Computed values

formula, space group, case, measured, method, remark, result
La2AsBi, R-3m, -, -, r²SCAN, -, volume 33 Å3/atom
NiVCaAs2, No. 119, -, -, GGA-PBEsol, -, elastic stiffness c13 59.23 GPa; elastic stiffness c33 69.83 GPa; elastic stiffness c44 24.45 GPa; maximum spin magnetic moment on a single atom 0.968 μ_B; Poisson's ratio (Hill) 0.326; polycrystalline longitudinal sound velocity 4.449 km s⁻¹
CsRbBr2F2, I4mm, -, -, HSE12s, -, calculated band gap Eg 3.8 eV
TaS, No. 109, -, -, HSE, -, DOS within ~0.2 eV of EF 0.408 states/eV per atom; Fermi-surface average of vF 5.967 10⁵ m/s
CuZn2Mg3Sr6, No. 65, -, -, HSE, -, DOS within ~0.4 eV of EF 0.720 states/eV per atom; frequency of the highest optical mode at Γ in the computed cell 160.2 1/cm; formation energy referenced to the P4/mmm phases of Sr2MgZn and Sr2MgCu 3.054 meV per atom
Rb2Na2ZrS3Se, P1, -, -, SCAN, doubtful: it includes the strain energy of another functional's geometry, formation energy per atom -1.5 eV per atom
VScO4, No. 13, -, -, r²SCAN, -, average electron effective mass 3.36 m₀
Ti2GaSn, I-4m2, -, -, PET-OMat-S (machine-learned potential), -, elastic stiffness c44 49.02 GPa; Poisson's ratio (Hill) 0.274; polycrystalline longitudinal sound velocity 5.266 km s⁻¹; transverse elastic wave velocity in the polycrystal 2.940 km s⁻¹; θD^el 372.9 K
TaSr2RbO5, No. 71, cell parameters taken from RbBa2TaO5, -, GW (G0W0@HSE06), -, calculated minimum direct energy gap 5.207 eV
ordered Mg0.75Cd0.25O, No. 65, -, -, GGA-PBEsol, -, Voigt–Reuss–Hill shear modulus 92.06 GPa; Young's modulus E in the Hill approximation 230.3 GPa; Poisson's ratio (Hill) 0.251; polycrystalline longitudinal sound velocity 7.452 km s⁻¹; transverse elastic wave velocity in the polycrystal 4.296 km s⁻¹
RhCuAl, P-3m1, -, -, GGA-PBEsol, -, "bulk resistivity × MFP, c direction 10.90 10⁻¹⁶ Ω m²"
Pd4Zn2GaSn, P4/mmm, -, -, GGA-PBEsol, -, calculated band gap Eg 0.0 eV
Mg7HgO8, Cmmm, -, -, PET-OMAD-S (machine-learned potential), -, volume 10 Å3/atom
OsP4, C2221, on the lattice of FeP4, "unstrained OsP4 (r, CdP4 type, P21/c): band gap = 0.4 eV (powder, 300 to 500 K, thermal gap, twice the resistivity activation energy, resistivity vs temperature)", HSE, -, calculated band gap Eg 1.2 eV
InHgPTe, No. 160, -, -, PET-MAD-S 1.6 (machine-learned potential), -, volume 30 Å3/atom
HfTlCsF6, No. 149, -, -, vdW-DF3-opt2, -, formation energy per atom -3.3 eV per atom